Relaxed structures from a DFT study of the aqueous equilibrium [Cu(C10H13N2O8)(H2O)]²⁻ ⇌ [Cu(C10H12N2O8)(H2O)]³⁻ + H⁺; ligand, in any protonation state: ethylenediaminetetraacetate

They can include metastable forms and fragments. Learned potentials proposed many of the starting structures.

A dissolved species (10 C, 1 Cu, 15 H, 2 N and 9 O atoms, charge -2, singlet), relaxed in B3LYP-D4 in a continuum of water:
37
pbc="F F F"
Cu 0.889 1.468 0.864
O 0.502 0.232 2.59
C -0.269 -0.663 3.036
O -0.216 -1.172 4.177
C -1.415 -1.161 2.143
N -1.243 -0.78 0.708
C -2.545 -0.715 -0.022
C -3.434 0.463 0.41
O -2.912 1.392 1.088
O -4.621 0.405 0.021
C -0.241 -1.676 0.025
C 0.417 -1.034 -1.184
N 1.357 0.058 -0.859
C 2.62 -0.486 -0.331
C 3.519 0.547 0.365
O 4.749 0.317 0.39
O 2.96 1.548 0.917
C 1.66 0.837 -2.073
C 0.51 1.598 -2.754
O -0.524 1.921 -2.099
O 0.704 1.885 -3.962
H -1.509 -2.253 2.198
H -2.344 -0.711 2.514
H -3.064 -1.67 0.129
H -2.331 -0.601 -1.092
H 0.501 -1.961 0.779
H -0.781 -2.583 -0.275
H 0.939 -1.837 -1.736
H -0.352 -0.64 -1.86
H 2.397 -1.246 0.433
H 3.198 -0.988 -1.128
H 2.117 0.18 -2.837
H 2.416 1.597 -1.82
O -0.663 2.73 0.394
H -0.844 0.178 0.715
H -0.644 2.502 -0.579
H -1.504 2.319 0.711

A dissolved species (10 C, 1 Cu, 13 H, 2 N and 8 O atoms, charge -2, singlet), relaxed in B3LYP-D4 in a continuum of water:
34
pbc="F F F"
Cu -0.688 -1.663 1.316
O -1.756 -1.346 2.983
C -1.706 -0.174 3.486
O -2.233 0.146 4.573
C -0.901 0.896 2.735
N -0.818 0.661 1.29
C -2.098 0.95 0.628
C -2.488 -0.001 -0.514
O -1.833 -1.081 -0.651
O -3.464 0.339 -1.221
C 0.31 1.404 0.71
C 0.587 1.134 -0.761
N 0.813 -0.319 -1.087
C 0.783 -0.594 -2.561
C 1.888 0.042 -3.425
O 2.776 0.747 -2.889
O 1.782 -0.226 -4.65
C 1.993 -0.944 -0.409
C 1.772 -2.436 -0.122
O 0.642 -2.779 0.361
O 2.715 -3.218 -0.341
H 0.117 0.86 3.156
H -1.316 1.892 2.972
H -2.912 0.86 1.363
H -2.134 1.989 0.254
H 0.142 2.497 0.784
H 1.201 1.183 1.313
H 1.478 1.691 -1.067
H -0.248 1.456 -1.396
H -0.194 -0.252 -2.926
H 0.82 -1.685 -2.686
H 2.148 -0.447 0.557
H 2.877 -0.785 -1.03
H -0.056 -0.795 -0.745

A dissolved species (10 C, 1 Cu, 13 H, 2 N and 8 O atoms, charge -2, singlet), relaxed in B3LYP-D4 in a continuum of water:
34
pbc="F F F"
Cu -0.426 -1.601 1.532
O -1.46 -1.085 3.149
C -1.463 0.138 3.513
O -1.994 0.552 4.566
C -0.721 1.154 2.635
N -0.663 0.784 1.219
C -1.977 0.905 0.574
C -2.429 -0.297 -0.271
O -1.654 -1.299 -0.372
O -3.558 -0.209 -0.806
C 0.4 1.535 0.537
C 0.679 1.12 -0.901
N 0.923 -0.353 -1.093
C 1.209 -0.694 -2.528
C 0.106 -0.412 -3.563
O 0.477 -0.609 -4.751
O -1.032 -0.049 -3.187
C 2.051 -0.866 -0.243
C 1.944 -2.376 0.014
O 0.9 -2.768 0.633
O 2.871 -3.118 -0.356
H 0.307 1.198 3.03
H -1.171 2.152 2.787
H -2.754 1.037 1.341
H -2.032 1.805 -0.064
H 0.157 2.615 0.49
H 1.311 1.451 1.144
H 1.573 1.648 -1.259
H -0.159 1.368 -1.56
H 1.427 -1.77 -2.566
H 2.122 -0.153 -2.811
H 2.018 -0.365 0.729
H 2.989 -0.607 -0.746
H 0.028 -0.831 -0.816

A dissolved species with 12 outer waters (10 C, 1 Cu, 39 H, 2 N and 21 O atoms, charge -2, singlet), relaxed in B3LYP-D4 in a continuum of water:
73
pbc="F F F"
Cu 1.262 0.181 0.286
O 1.202 -0.333 2.449
C 0.437 -0.968 3.228
O 0.521 -1.004 4.478
C -0.741 -1.748 2.636
N -0.613 -1.989 1.168
C -1.927 -2.303 0.533
C -2.808 -1.066 0.33
O -2.376 0.056 0.7
O -3.915 -1.293 -0.223
C 0.45 -3.019 0.872
C 1.029 -2.886 -0.525
N 1.822 -1.649 -0.732
C 3.207 -1.842 -0.259
C 3.981 -0.542 -0.021
O 5.214 -0.627 0.181
O 3.318 0.542 0.002
C 1.825 -1.257 -2.158
C 0.527 -0.607 -2.649
O -0.553 -0.883 -2.072
O 0.64 0.179 -3.638
H -0.846 -2.721 3.131
H -1.652 -1.162 2.811
H -2.446 -3.041 1.159
H -1.743 -2.753 -0.449
H 1.227 -2.907 1.636
H -0.016 -4.005 1.001
H 1.66 -3.774 -0.705
H 0.226 -2.907 -1.267
H 3.183 -2.362 0.711
H 3.782 -2.482 -0.952
H 2.03 -2.134 -2.805
H 2.639 -0.543 -2.327
O -0.17 1.618 0.176
H -0.288 -1.092 0.748
H -0.238 1.973 -0.757
H -1.012 1.143 0.352
O -5.957 0.51 -0.455
H -6.186 0.538 -1.396
H -5.22 -0.15 -0.391
O 3.315 1.038 3.615
H 3.26 0.65 4.515
H 2.581 0.584 3.137
O 5.76 1.148 2.355
H 5.654 0.576 1.565
H 4.9 1.056 2.831
O -3.036 -0.343 -2.876
H -2.093 -0.529 -2.61
H -3.565 -0.702 -2.141
O -1.555 0.535 -5.27
H -0.778 0.418 -4.671
H -2.308 0.269 -4.716
O -0.333 2.542 -2.33
H -1.314 2.534 -2.452
H -0.005 1.803 -2.884
O -3.07 2.36 -2.494
H -3.354 2.437 -1.549
H -3.1 1.384 -2.668
O -3.885 2.301 0.136
H -3.32 1.532 0.391
H -4.747 1.867 -0.05
O 2.642 -0.261 6
H 1.871 -0.558 5.451
H 3.153 -1.066 6.173
O 3.98 3.014 0.809
H 4.662 2.814 1.474
H 3.786 2.113 0.443
O 1.337 3.513 1.723
H 2.262 3.333 1.443
H 0.793 2.867 1.229
O -4.918 3.546 -4.142
H -5.778 3.418 -3.716
H -4.27 3.116 -3.53

A dissolved species with 12 outer waters (10 C, 1 Cu, 37 H, 2 N and 20 O atoms, charge -2, singlet), relaxed in B3LYP-D4 in a continuum of water:
70
pbc="F F F"
Cu -0.416 -1.316 2.281
O -1.377 -0.831 3.941
C -1.235 0.332 4.437
O -1.692 0.671 5.555
C -0.417 1.363 3.659
N -0.418 1.145 2.212
C -1.718 1.48 1.616
C -2.243 0.492 0.568
O -1.612 -0.603 0.406
O -3.28 0.816 -0.053
C 0.712 1.847 1.583
C 0.927 1.521 0.112
N 0.999 0.042 -0.146
C 0.798 -0.32 -1.582
C 1.859 0.093 -2.599
O 2.957 0.564 -2.214
O 1.517 -0.127 -3.794
C 2.158 -0.64 0.506
C 1.886 -2.142 0.642
O 0.807 -2.471 1.244
O 2.708 -2.953 0.182
H 0.615 1.269 4.033
H -0.769 2.374 3.931
H -2.488 1.504 2.401
H -1.712 2.489 1.167
H 0.581 2.946 1.638
H 1.615 1.609 2.16
H 1.858 1.982 -0.239
H 0.104 1.895 -0.51
H -0.166 0.111 -1.878
H 0.69 -1.412 -1.631
H 2.276 -0.228 1.514
H 3.056 -0.432 -0.076
H 0.118 -0.33 0.284
O -2.04 -2.229 -1.726
H -2.951 -1.953 -1.967
H -1.84 -1.615 -0.973
O 5.017 1.359 -3.808
H 5.098 2.319 -3.704
H 4.263 1.098 -3.218
O -2.639 -2.866 5.352
H -2.184 -2.184 4.808
H -2.873 -2.359 6.158
O -4.34 -0.653 -2.159
H -3.969 -0.141 -1.4
H -3.937 -0.24 -2.956
O -3.063 -0.884 7.337
H -2.498 -0.953 8.122
H -2.549 -0.325 6.702
O 3.221 0.567 -5.815
H 3.978 0.901 -5.284
H 2.582 0.285 -5.113
O -1.409 3.168 6.657
H -0.957 3.724 6.006
H -1.484 2.286 6.217
O -3.038 0.368 -4.435
H -2.71 1.266 -4.279
H -2.233 -0.21 -4.393
O 2.08 2.647 -7.189
H 1.569 3.153 -6.54
H 2.486 1.909 -6.667
O -0.849 -4.285 -0.178
H -1.345 -3.666 -0.754
H -0.254 -3.704 0.338
O 4.465 -2.003 -1.819
H 3.878 -2.353 -1.112
H 4.099 -1.121 -2.01
O -0.96 -1.389 -4.189
H -0.087 -0.949 -4.065
H -1.224 -1.711 -3.296

A dissolved species (10 C, 1 Cu, 15 H, 2 N and 9 O atoms, charge -2, singlet), relaxed in B3LYP-D4 in a continuum of water:
37
pbc="F F F"
Cu 0.771 -0.391 1.819
O 2.295 -2.405 -0.782
C 1.287 -2.816 -1.419
O 1.116 -3.976 -1.858
C 0.112 -1.856 -1.679
N 0.406 -0.411 -1.43
C 1.376 0.144 -2.427
C 2.081 1.422 -1.943
O 2.515 2.179 -2.84
O 2.209 1.588 -0.697
C -0.846 0.429 -1.391
C -1.732 0.195 -0.18
N -1.157 0.562 1.126
C -2.024 0.033 2.192
C -1.758 -1.441 2.533
O -0.558 -1.856 2.431
O -2.715 -2.133 2.944
C -0.955 2.006 1.273
C -0.017 2.395 2.427
O -0.072 3.588 2.816
O 0.774 1.519 2.888
H -0.233 -1.949 -2.716
H -0.707 -2.157 -1.013
H 2.15 -0.613 -2.606
H 0.829 0.32 -3.361
H -0.526 1.474 -1.459
H -1.41 0.192 -2.303
H -2.031 -0.861 -0.129
H -2.66 0.769 -0.365
H -1.829 0.589 3.122
H -3.092 0.172 1.949
H -1.915 2.54 1.395
H -0.482 2.403 0.363
O 2.653 -0.456 1.013
H 2.633 -1.212 0.37
H 2.665 0.345 0.431
H 0.844 -0.332 -0.496

A dissolved species (10 C, 1 Cu, 13 H, 2 N and 8 O atoms, charge -2, singlet), relaxed in B3LYP-D4 in a continuum of water:
34
pbc="F F F"
Cu 0.194 -0.87 -1.783
O 3.467 2.813 0.908
C 2.653 1.962 0.475
O 2.024 1.993 -0.612
C 2.451 0.717 1.358
N 1.218 -0.031 0.964
C 1.35 -1.501 1.19
C 2.107 -2.183 0.039
O 1.931 -1.707 -1.128
O 2.811 -3.171 0.318
C -0.014 0.579 1.571
C -1.315 0.069 0.97
N -1.415 0.161 -0.494
C -1.432 1.531 -1.005
C -1.012 1.641 -2.48
O -0.324 0.698 -2.988
O -1.341 2.681 -3.093
C -2.584 -0.598 -0.958
C -2.348 -2.113 -1.079
O -1.198 -2.499 -1.45
O -3.323 -2.871 -0.86
H 3.317 0.058 1.209
H 2.385 0.974 2.423
H 1.847 -1.663 2.153
H 0.349 -1.948 1.232
H 0.007 0.354 2.646
H 0.088 1.664 1.45
H -1.468 -0.984 1.245
H -2.129 0.637 1.461
H -2.42 2.009 -0.878
H -0.708 2.143 -0.447
H -3.465 -0.409 -0.319
H -2.846 -0.26 -1.973
H 1.144 0.126 -0.065

A dissolved species (10 C, 1 Cu, 15 H, 2 N and 9 O atoms, charge -2, singlet), relaxed in B3LYP-D4 in a continuum of water:
37
pbc="F F F"
Cu 0.218 0.788 1.825
O -2.057 3.653 -2.177
C -1.216 2.953 -1.567
O -0.36 3.372 -0.741
C -1.316 1.445 -1.849
N -0.147 0.635 -1.373
C 1.066 0.924 -2.209
C 2.405 0.407 -1.644
O 2.716 0.741 -0.466
O 3.117 -0.266 -2.423
C -0.495 -0.837 -1.331
C 0.28 -1.643 -0.301
N -0.021 -1.317 1.105
C -1.43 -1.585 1.444
C -2.377 -0.38 1.314
O -1.88 0.782 1.433
O -3.595 -0.623 1.15
C 0.896 -2.048 1.992
C 0.975 -1.487 3.42
O 0.692 -0.261 3.599
O 1.364 -2.268 4.32
H -1.435 1.26 -2.925
H -2.208 1.074 -1.329
H 0.87 0.499 -3.2
H 1.149 2.015 -2.292
H -0.299 -1.24 -2.332
H -1.573 -0.906 -1.154
H 0.031 -2.702 -0.507
H 1.36 -1.538 -0.451
H -1.493 -1.879 2.502
H -1.83 -2.43 0.857
H 0.646 -3.124 2.04
H 1.914 -1.971 1.579
O 1.324 2.353 1.106
H 0.032 0.93 -0.394
H 0.731 2.825 0.47
H 1.947 1.848 0.51

A dissolved species with 12 outer waters (10 C, 1 Cu, 37 H, 2 N and 20 O atoms, charge -2, singlet), relaxed in B3LYP-D4 in a continuum of water:
70
pbc="F F F"
Cu -0.549 -1.258 -0.884
O 3.073 2.534 0.625
C 2.252 1.584 0.522
O 1.477 1.379 -0.442
C 2.226 0.553 1.658
N 0.935 -0.2 1.62
C 1.065 -1.623 2.052
C 1.418 -2.546 0.883
O 1.206 -2.123 -0.295
O 1.852 -3.682 1.166
C -0.163 0.557 2.314
C -1.559 0.073 1.951
N -1.862 0.047 0.51
C -1.849 1.365 -0.123
C -1.477 1.344 -1.608
O -1.107 0.254 -2.142
O -1.543 2.441 -2.22
C -3.134 -0.653 0.287
C -3.013 -2.181 0.316
O -1.966 -2.702 -0.166
O -3.986 -2.842 0.766
H 3.05 -0.154 1.486
H 2.352 1.011 2.646
H 1.815 -1.69 2.849
H 0.106 -1.967 2.459
H -0.004 0.449 3.394
H -0.022 1.613 2.057
H -1.716 -0.943 2.339
H -2.268 0.727 2.495
H -2.816 1.89 -0.016
H -1.097 2.005 0.356
H -3.905 -0.328 1.006
H -3.505 -0.408 -0.72
H 0.695 -0.205 0.605
O 2.25 4.608 -1.058
H 2.564 3.884 -0.468
H 1.269 4.605 -0.968
O -6.178 -1.772 1.997
H -6.319 -2.353 2.759
H -5.368 -2.131 1.556
O 0.321 0.343 -4.472
H -0.261 0.25 -3.679
H 0.205 1.291 -4.706
O 2.057 -4.613 3.75
H 2.006 -4.244 2.835
H 2.98 -4.488 4.013
O 3.263 -1.852 -2.191
H 3.073 -0.93 -2.476
H 2.564 -2.037 -1.531
O -0.085 3.129 -4.488
H -0.604 2.902 -3.682
H 0.819 3.345 -4.158
O -0.743 -5.078 0.573
H -1.223 -4.257 0.318
H 0.166 -4.78 0.749
O 4.622 2.946 2.842
H 4.037 2.789 2.06
H 4.141 3.59 3.382
O 2.528 3.527 -3.585
H 2.457 3.942 -2.689
H 2.664 2.572 -3.394
O 2.557 0.778 -2.906
H 2.153 1.009 -2.038
H 1.785 0.574 -3.491
O -0.534 4.623 -0.875
H -0.95 3.865 -1.352
H -0.9 5.415 -1.296
O -4.142 -5.531 0.284
H -5.093 -5.684 0.189
H -4.063 -4.559 0.455

A dissolved species with 12 outer waters (10 C, 1 Cu, 39 H, 2 N and 21 O atoms, charge -2, singlet), relaxed in B3LYP-D4 in a continuum of water:
73
pbc="F F F"
Cu 0.35 0.058 1.59
O 2.173 -1.533 -1.22
C 1.119 -2.074 -1.65
O 0.943 -3.301 -1.853
C -0.093 -1.196 -1.959
N 0.109 0.253 -1.669
C 1.034 0.942 -2.623
C 1.765 2.081 -1.898
O 2.319 2.958 -2.611
O 1.772 2.034 -0.646
C -1.198 0.999 -1.584
C -2.035 0.704 -0.353
N -1.445 1.079 0.953
C -2.364 0.621 2.017
C -2.264 -0.89 2.258
O -1.097 -1.378 2.321
O -3.327 -1.548 2.396
C -1.204 2.527 1.06
C -0.091 2.926 2.031
O 0.122 4.165 2.145
O 0.573 2.028 2.621
H -0.372 -1.297 -3.017
H -0.93 -1.557 -1.35
H 1.784 0.223 -2.974
H 0.457 1.302 -3.483
H -0.957 2.065 -1.66
H -1.774 0.727 -2.478
H -2.289 -0.363 -0.31
H -2.989 1.244 -0.501
H -2.083 1.109 2.962
H -3.404 0.901 1.785
H -2.126 3.071 1.331
H -0.887 2.922 0.088
O 2.229 -0.674 1.35
H 2.296 -0.963 0.409
H 2.815 0.11 1.435
H 0.578 0.348 -0.744
O -0.256 5.713 -0.183
H -0.202 5.185 0.644
H 0.634 5.605 -0.587
O -3.62 -2.991 -0.182
H -4.062 -3.798 0.17
H -3.523 -2.428 0.61
O 4.493 -2.844 -0.543
H 3.667 -2.371 -0.811
H 4.685 -2.515 0.348
O -1.25 -4.446 -0.552
H -0.568 -3.998 -1.097
H -2.027 -3.841 -0.522
O 2.395 5.337 -1.096
H 2.633 5.113 -0.167
H 2.438 4.489 -1.593
O -0.497 -4.055 2.09
H -0.708 -4.244 1.144
H -0.677 -3.089 2.182
O -3.091 -4.195 3.146
H -3.213 -3.236 2.935
H -2.164 -4.35 2.853
O 3.217 1.957 1.653
H 2.409 2.029 2.205
H 2.851 2.067 0.745
O -4.558 -5.266 1.113
H -4.068 -4.944 1.916
H -5.492 -5.275 1.374
O 1.8 3.252 -5.28
H 1.967 3.132 -4.312
H 1.139 3.959 -5.327
O 2.796 4.839 1.641
H 1.864 4.653 1.899
H 3.217 3.959 1.702
O 2.725 -5.077 -0.67
H 3.474 -4.466 -0.517
H 2.063 -4.487 -1.1

A dissolved species (10 C, 1 Cu, 12 H, 2 N and 8 O atoms, charge -3, singlet), relaxed in B3LYP-D4 in a continuum of water:
33
pbc="F F F"
Cu -1.179 -1.021 0.148
O -2.606 -0.722 -1.287
C -2.376 0.153 -2.181
O -3.128 0.366 -3.163
C -1.072 0.973 -2.105
N -0.508 1.088 -0.772
C -1.156 2.086 0.063
C -0.953 3.582 -0.278
O -1.556 4.39 0.488
O -0.231 3.916 -1.254
C 0.948 1.012 -0.646
C 1.4 0.309 0.637
N 0.927 -1.081 0.747
C 1.649 -2.004 -0.125
C 0.867 -3.282 -0.475
O -0.391 -3.267 -0.378
O 1.552 -4.26 -0.883
C 0.918 -1.539 2.136
C -0.312 -1.085 2.938
O -1.388 -0.867 2.303
O -0.191 -1.011 4.187
H -1.264 1.949 -2.583
H -0.356 0.441 -2.751
H -2.243 1.904 0.063
H -0.837 1.954 1.109
H 1.422 2.01 -0.661
H 1.335 0.47 -1.52
H 1.02 0.862 1.508
H 2.505 0.354 0.695
H 1.852 -1.508 -1.086
H 2.631 -2.288 0.299
H 0.884 -2.64 2.151
H 1.837 -1.243 2.675

A dissolved species (10 C, 1 Cu, 16 H, 2 N and 10 O atoms, charge -3, singlet), relaxed in B3LYP-D4 in a continuum of water:
39
pbc="F F F"
Cu 0.689 1.353 -1.011
O 2.801 1.754 -1.363
C 3.506 0.843 -0.831
O 4.753 0.747 -0.932
C 2.771 -0.265 -0.061
N 1.501 0.167 0.557
C 1.839 1.009 1.734
C 0.643 1.514 2.566
O 0.416 0.937 3.659
O -0.022 2.502 2.132
C 0.705 -1.021 0.965
C -0.811 -0.828 0.981
N -1.485 -0.991 -0.31
C -2.882 -0.578 -0.205
C -3.067 0.945 -0.088
O -2.595 1.659 -1.031
O -3.696 1.403 0.896
C -1.348 -2.338 -0.851
C -0.15 -2.585 -1.785
O 0.356 -3.738 -1.773
O 0.217 -1.653 -2.558
H 3.453 -0.702 0.69
H 2.546 -1.048 -0.802
H 2.494 0.428 2.407
H 2.399 1.884 1.377
H 1.026 -1.34 1.972
H 0.966 -1.849 0.295
H -1.054 0.169 1.369
H -1.227 -1.555 1.712
H -3.406 -0.88 -1.124
H -3.396 -1.064 0.65
H -1.336 -3.106 -0.053
H -2.227 -2.557 -1.479
O -0.586 0.868 -2.629
O -0.41 3.196 -0.391
H -1.298 2.814 -0.574
H -0.42 -0.115 -2.574
H -1.417 1.025 -2.111
H -0.247 2.998 0.572

A dissolved species (10 C, 1 Cu, 14 H, 2 N and 9 O atoms, charge -3, singlet), relaxed in B3LYP-D4 in a continuum of water:
36
pbc="F F F"
Cu -1.233 0.067 0.79
O -2.911 -1.562 0.077
C -2.61 -1.98 -1.074
O -3.178 -2.934 -1.674
C -1.426 -1.329 -1.808
N -1.086 0.013 -1.332
C -2.048 1.01 -1.812
C -2.139 2.262 -0.924
O -1.859 2.138 0.305
O -2.537 3.323 -1.468
C 0.293 0.405 -1.684
C 1.363 -0.256 -0.822
N 1.3 0.077 0.609
C 2.167 -0.831 1.366
C 1.71 -2.302 1.379
O 0.529 -2.559 1.764
O 2.553 -3.176 1.049
C 1.696 1.463 0.844
C 1.482 2.041 2.253
O 0.754 1.444 3.098
O 2.054 3.143 2.467
H -1.628 -1.334 -2.896
H -0.567 -1.997 -1.643
H -3.056 0.567 -1.804
H -1.837 1.311 -2.854
H 0.363 1.498 -1.6
H 0.503 0.162 -2.744
H 2.353 0.019 -1.243
H 1.282 -1.348 -0.92
H 2.19 -0.502 2.415
H 3.205 -0.79 0.982
H 2.764 1.621 0.586
H 1.12 2.12 0.177
O -0.929 -0.574 2.751
H -0.374 -1.352 2.459
H -0.26 0.143 2.932

A dissolved species with 12 outer waters (10 C, 1 Cu, 38 H, 2 N and 21 O atoms, charge -3, singlet), relaxed in B3LYP-D4 in a continuum of water:
72
pbc="F F F"
Cu -0.844 0 -0.189
O -1.569 -0.486 -2.148
C -1.16 -1.572 -2.661
O -1.325 -1.89 -3.866
C -0.455 -2.578 -1.745
N 0.272 -1.949 -0.643
C 0.521 -2.88 0.455
C -0.693 -3.385 1.241
O -0.458 -4.353 2.02
O -1.819 -2.83 1.112
C 1.536 -1.362 -1.129
C 2.089 -0.266 -0.224
N 1.165 0.876 -0.069
C 1.509 1.675 1.114
C 1.406 0.971 2.47
O 2.227 1.357 3.353
O 0.52 0.098 2.668
C 1.186 1.744 -1.253
C -0.047 2.634 -1.407
O -1.051 2.429 -0.686
O 0.023 3.523 -2.317
H 0.2 -3.225 -2.357
H -1.251 -3.218 -1.335
H 1.163 -2.39 1.201
H 1.079 -3.772 0.106
H 1.356 -0.955 -2.134
H 2.311 -2.145 -1.246
H 3.063 0.07 -0.628
H 2.29 -0.678 0.773
H 0.828 2.537 1.169
H 2.534 2.079 1.018
H 1.221 1.125 -2.162
H 2.089 2.382 -1.273
O -1.959 -0.159 1.654
H -2.016 -1.138 1.561
H -1.11 -0.018 2.141
O -3.487 3.228 -1.589
H -2.629 2.942 -1.185
H -3.212 4.021 -2.096
O 1.665 -3.96 3.802
H 1.363 -3.107 4.194
H 0.978 -4.16 3.13
O 4.229 3.174 3.032
H 3.493 2.518 3.118
H 4.636 3.202 3.91
O -2.006 5.266 -2.873
H -1.261 4.647 -2.66
H -2.082 5.233 -3.839
O 0.703 -1.559 4.826
H 0.593 -0.969 4.039
H 1.348 -1.057 5.369
O -1.045 2.412 -4.743
H -0.619 2.827 -3.967
H -1.871 2.015 -4.366
O 0.255 0.01 -5.301
H -0.172 0.876 -5.106
H -0.319 -0.648 -4.858
O -2.352 -5.068 3.882
H -3.135 -4.627 3.493
H -1.644 -4.833 3.233
O -3.196 1.214 -3.514
H -3.396 1.907 -2.843
H -2.629 0.558 -3.033
O -4.149 -3.521 2.307
H -4.652 -4.047 1.668
H -3.297 -3.301 1.846
O 2.559 0.31 5.83
H 2.173 0.931 6.466
H 2.402 0.722 4.94
O 2.205 3.856 -3.935
H 1.443 3.704 -3.323
H 2.278 3.032 -4.438

A dissolved species with 12 outer waters (10 C, 1 Cu, 36 H, 2 N and 20 O atoms, charge -3, singlet), relaxed in B3LYP-D4 in a continuum of water:
69
pbc="F F F"
Cu -0.35 -1.29 -0.159
O -1.871 -0.85 -1.497
C -1.637 0.02 -2.386
O -2.396 0.234 -3.373
C -0.344 0.843 -2.318
N 0.327 0.807 -1.03
C -0.196 1.754 -0.058
C 0.115 3.249 -0.257
O -0.245 4.005 0.698
O 0.672 3.643 -1.312
C 1.787 0.675 -1.052
C 2.341 -0.027 0.189
N 1.82 -1.391 0.372
C 2.428 -2.375 -0.517
C 1.505 -3.546 -0.879
O 0.266 -3.424 -0.656
O 2.046 -4.548 -1.419
C 1.844 -1.808 1.771
C 0.672 -1.254 2.584
O -0.432 -1.075 2.003
O 0.865 -1.038 3.818
H -0.58 1.865 -2.657
H 0.316 0.408 -3.085
H -1.294 1.663 -0.02
H 0.153 1.485 0.949
H 2.294 1.653 -1.137
H 2.055 0.101 -1.95
H 2.083 0.555 1.086
H 3.446 -0.029 0.129
H 2.679 -1.892 -1.474
H 3.374 -2.78 -0.112
H 1.745 -2.904 1.826
H 2.794 -1.545 2.269
O 3.259 -1.381 5.105
H 2.409 -1.269 4.612
H 3.083 -1.007 5.981
O 0.065 6.719 0.511
H 0.538 6.768 -0.346
H -0.066 5.743 0.615
O -0.767 3.024 3.187
H -0.621 3.34 2.259
H -1.332 2.22 3.109
O -1.814 -4.948 -1.513
H -1.047 -4.422 -1.173
H -2.485 -4.269 -1.756
O 1.557 1.782 4.048
H 0.74 2.24 3.735
H 1.337 0.833 3.998
O -1.913 2.136 -5.267
H -2.065 1.448 -4.57
H -2.498 1.88 -5.995
O 0.338 -6.057 -2.99
H 0.97 -5.548 -2.425
H -0.534 -5.762 -2.654
O -3.629 -2.884 -1.966
H -3.025 -2.135 -1.739
H -3.936 -2.634 -2.863
O -2.223 0.651 3.15
H -1.617 0.036 2.669
H -2.053 0.403 4.085
O 1.33 6.172 -1.975
H 2.297 6.215 -1.942
H 1.105 5.238 -1.713
O -1.111 -0.312 5.549
H -0.406 -0.628 4.928
H -1.515 -1.118 5.903
O -4.126 -1.588 -4.419
H -5 -1.171 -4.463
H -3.533 -0.898 -4.022
